clean NiSi(010) surface (indexed in Pnma with b as the shortest axis), C atom (in C2H6N; bonded to 3 H and N; one of 2 alike) of reacted Ta(NMe2)5 (split into C8H24N4Ta (on Ni and Si) and C2H6N (on Ni and Si)), at a coverage of 0.44/nm² by PBEsol ΔSCF on r2SCAN+rVV10 geometries (remark: not checked against measurements; the thin slab distorts; the surface is metastable, as it has a lower form; other products may be lower) => C 1s XPS chemical shift vs. C bonded to 3 H and N in gas-phase Ta[N(CH3)2]5 (adsorbate-free surface work function added) -0.23 eV
pristine W(110), C atom (bonded to 2 H, C and Si) of intact adsorbed Si(nPr)Cl3, at a coverage of 0.88/nm² by r2SCAN ΔSCF on r2SCAN+rVV10 geometries (remark: not checked against measurements; at best metastable, as a reacted form is lower) => core-level C 1s binding-energy shift (relative to C bonded to 2 H, C and Si in gaseous Si(nPr)Cl3, after adding the adsorbate-free surface's work function) -0.97 eV, initial-state part of the C 1s shift (relative to C bonded to 2 H, C and Si in gaseous Si(nPr)Cl3, after adding the adsorbate-free surface's work function) 1.10 eV, final-state (screening) part of the C 1s shift (relative to C bonded to 2 H, C and Si in gaseous Si(nPr)Cl3, after adding the adsorbate-free surface's work function) -2.07 eV
bare m-ZrO2(-111) surface, C atom (bonded to 3 H and C; one of 4 alike) of intact adsorbed Zr(NEtMe)4, at a coverage of 0.75/nm² by PBEsol ΔSCF on r2SCAN+rVV10 geometries (remark: not checked against measurements) => shift in C 1s core-electron binding energy from that of C bonded to 3 H and C in gas-phase Zr(NEtMe)4 -0.34 eV
clean CoSi2(111) with the surface stacking sequence Si/Co/Si, C atom (bonded to 3 H and N; one of 8 alike) of intact adsorbed Hf(NMe2)4, at a coverage of 0.91/nm² by RPBE ΔSCF on r2SCAN+rVV10 geometries (remark: not checked against measurements) => core-level C 1s binding-energy shift (relative to C bonded to 3 H and N in gaseous Hf(NMe2)4, a mean over 8 such atoms, after adding the adsorbate-free surface's work function) -0.36 eV